Simulation summary

We ran DFT-LDA on tetragonal Mg2CuGaS4 (space group No. 121) and found that its enthalpy of formation is -1.08 eV per atom.